Formula	Symmetry	System	Functional	E_f(q = +2, E_F = E_VBM) [eV]	E_f(q = +1, E_F = E_VBM) [eV]	E_f(q = 0, E_F = E_VBM) [eV]	E_f(q = -1, E_F = E_VBM) [eV]	E_f(q = -2, E_F = E_VBM) [eV]
ordered Mg0.5Cd0.5SnAs2	No. 82	tin vacancy (V_Sn), site 2d at 0 0.5 0.75, in the growth that favours it most	r²SCAN+rVV10 with HSE06 band edges	1.63	1.90	1.83	3.11	4.36